Calculated properties

Q: What does r2SCAN+rVV10 give for Na<sub>2</sub>MgTe<sub>2</sub> (space group Ibam)?
A: The formation enthalpy is -1.07 eV atom⁻¹.

Q: What does r2SCAN give for Sc<sub>6</sub>Bi<sub>5</sub>Te (space group C2/m)?
A: The formation enthalpy is -0.93 eV atom⁻¹.

Task: estimate the r2SCAN result for NaSc3Se4 (space group P63/mmc, No. 194).
Answer: formation enthalpy -1.82 eV atom⁻¹

Task: estimate the r2SCAN result for GaCrO<sub>3</sub> (space group R-3).
Answer: formation enthalpy -2.24 eV atom⁻¹

Q: What does r2SCAN give for Hf<sub>3</sub>Al<sub>3</sub>C (space group Fd-3m)?
A: The formation enthalpy is -0.59 eV atom⁻¹.

Q: What does r2SCAN give for Pd<sub>5</sub>CdAs (space group P4/mmm)?
A: The formation enthalpy is -0.42 eV atom⁻¹.

Task: estimate the r2SCAN result for ThNiSi<sub>2</sub> (space group Cmcm).
Answer: formation enthalpy -0.86 eV atom⁻¹

Q: What does HSE06 give for ordered Cd<sub>0.5</sub>Zn<sub>0.5</sub>S (space group P-4m2)?
A: The formation enthalpy is -0.86 eV atom⁻¹.

Task: estimate the r2SCAN+U result for ZnCrF5 (space group P-1).
Answer: formation enthalpy -2.81 eV atom⁻¹

Task: estimate the r2SCAN result for DyNiIn (space group P-62m).
Answer: formation enthalpy -0.56 eV atom⁻¹

Task: estimate the r2SCAN result for GdScO3 (space group P63cm).
Answer: formation enthalpy -3.77 eV atom⁻¹

Q: What does r2SCAN+rVV10 give for Sc2TeS2 (space group Immm)?
A: The formation enthalpy is -1.93 eV atom⁻¹.